DFT results

crystal; symmetry; case; theory; remark; result
GaInZnO4(001) surface; P2/m; -; r²SCAN; -; ionization energy 6.91 eV
Al2CuNdLa2O9; P-3c1; -; HSE06; 4f levels left out; computed E_gap 2.48 eV
MgSrSiO4; Pnma; -; r2SCAN+U, at the ground state's structure; -; estimated depth of the Ce³⁺ 5d level below the conduction band edge 0.84 eV
MoCr2; Fd-3m; -; r²SCAN; -; "rigidity modulus 60 GPa; modulus of elasticity in tension 168 GPa"
Ta15BiAg16O48; R-3; -; r2SCANh; -; computed E_gap 2.72 eV
CuLiSb2S4(011) surface; Pm; -; r²SCAN; -; E_surf 0.18 J m⁻²
Ru2PtGa4; Amm2; (011) surface; r²SCAN; -; E_surf 1.27 J m⁻²
SrAgCuSiTe4; I-4; (110) surface; r²SCAN; perhaps lowered by a distortion; E_surf 0.28 J m⁻²
Pt2Ta4C3; P-3m1; no spin; r²SCAN; -; "density 16.29 g cm⁻³; crystal binding energy relative to isolated atoms 7.93 eV per atom; DOS at the Fermi level 0.454 per eV per atom"
WAs2; C2/m; -; r²SCAN; -; total magnetic moment per atom 0.00 Bohr magnetons per atom
PtBa2H4; Pnma; -; r2SCAN+rVV10; -; atomic volume 16.8 Å³/atom
YKCs2H6; P4/mmm; -; r²SCAN; -; "density 3.29 g cm⁻³; E_compound − E_competing phases 114 meV per atom; crystal binding energy relative to isolated atoms 2.37 eV per atom"
Mo2VB4(101) surface; Immm; -; r²SCAN; -; E_surf 2.61 J m⁻²
Ta2HfN5(023) surface; Cmcm; -; r²SCAN; -; ionization energy 5.27 eV
Se5S(111) surface; C2; -; r2SCAN+rVV10; may be polar; E_surf 0.22 J m⁻²
Ge7Si3O20; Cmmm; -; r²SCAN; -; "rigidity modulus 168 GPa; modulus of elasticity in tension 418 GPa"
Pt3SrO6; Cmmm; -; r2SCANh; -; "computed lowest direct bandgap 0.78 eV; density 10.47 g cm⁻³; E_compound − E_competing phases 18 meV per atom"
Sr2RbNF2; P-3m1; -; DD-RSH-CAM with spin-orbit coupling; -; computed E_gap 3.34 eV
Ba6AgS5; P-3m1; -; r2SCAN+rVV10; -; "density 4.51 g cm⁻³; E_compound − E_competing phases 54 meV per atom; crystal binding energy relative to isolated atoms 4.69 eV per atom; DOS at the Fermi level 0.41 per eV per atom"
Al3Y5Ca; Pnma; -; r²SCAN; the magnetic order is undecided; "maximum local magnetic moment 0.21 Bohr magnetons; magnetization 0.00 T; spin polarization ratio at the Fermi energy (absolute value) 0.00 %; energy by which FM order is favored over the best competing order -3 meV per magnetic atom"
BaMg3Al2Ge2O10Cl2; C2; carriers: electrons; HSE06 with spin-orbit coupling where it matters, over all directions; -; m_e* 0.40 m_e
Hf7BiSi7BO32; Pmm2; -; r2SCAN+rVV10; -; ΔE_f -3.27 eV per atom
AlNa3Te3; C2/m; -; r2SCAN+rVV10; -; ΔE_f -0.93 eV per atom
PbGe4O10; Pnnm; (102) surface; HSE06, as a correction to r2SCAN+rVV10; about 0.4 eV less on a face of like energy; "IP_HSE06 9.05 eV; depth of the HSE06 conduction band edge below the vacuum level at the most stable surface 6.65 eV"
Zn2AgTlSe4; I-42m; -; r2SCANh; -; computed E_gap 0.92 eV
GaGeAsO6(0001) surface; P312; -; r2SCAN+rVV10; -; "semi-local DFT ionization potential (IP) 9.18 eV; semi-local DFT electron affinity (EA) 6.55 eV"
CdCu2SiS4; Pc; -; r²SCAN; -; bulk elastic modulus 78 GPa
YIn2B3O9; P-3c1; neutral O vacancy (VO); HSE06; -; net moment change per monovacancy (ΔM_vac) 0.00 Bohr magnetons
P4S3I2(101) surface; Pnma; -; r2SCAN+rVV10; -; E_surf 0.14 J m⁻²
Li3SbO6H6F2; C2/m; -; r2SCAN+rVV10; -; "density 3.28 g cm⁻³; crystal binding energy relative to isolated atoms 3.99 eV per atom"
AlLaLi2Te4; I-42m; -; r2SCAN+rVV10; -; ΔE_f -1.17 eV per atom
Sn2Rh2Na; P4/mbm; -; r²SCAN; -; "rigidity modulus 52 GPa; modulus of elasticity in tension 136 GPa"